compound	symmetry	system	method	remark	energy of substitution [eV]
Li2CdSiS4	I-4, No. 82	In on the Si site (In_Si), 1 in 4	GGA-PBEsol	-	2.28
Ba2MnO3	C2/c	La substituting for Ba (site 2 of 2), 1 in 8	GGA-PBEsol	not the ground state	-0.48
Ba2WO5 (barium tungsten oxide)	Pnma, No. 62	Pb on the W site (Pb_W), 1 in 4	optB88-vdW	doubtful: it includes the strain energy of another functional's geometry	9.54
Pt-Pd-Al compound Pt2PdAl	Fmmm, No. 69	Sn on the Al site (Sn_Al), 1 in 8	GGA-PBEsol	-	1.13